Calculated properties

PBEsol predicts that a neutral Al vacancy in InAlPSb in R3m (28-atom cell, from the pure elements) (remark: doubtful) has a defect formation enthalpy ΔH_f of 2.57 eV. LAK predicts that a neutral tin interstitial (Sn_i) in Pt2CdSn in P-6m2, hexagonal (32-atom cell, chemical potentials of the pure elements) (remark: doubtful: it includes the strain energy of another functional's geometry) has a defect formation enthalpy ΔH_f of 1.20 eV.